First-principles data

- α-cristobalite SiO2(101) with 4.9 single silanols per nm², reaction O-GaEt2* + H2O2 → O-GaEt(OOH)* + C2H6 (co-reactant's ligand exchange; following O-H* + GaEt3 → O-GaEt2* + C2H6; the grafted Ga is bonded to one O and one OH of the surface), 1.63 nm² cell: r²SCAN+rVV10 E$_{HOMO}$ (slab, vs. vacuum, before reaction) -6.14 eV, energy of the slab's lowest unoccupied state relative to the vacuum level before reaction -1.47 eV, outward dipole change Δμ per cell (TS − initial surface) 0.21 e Å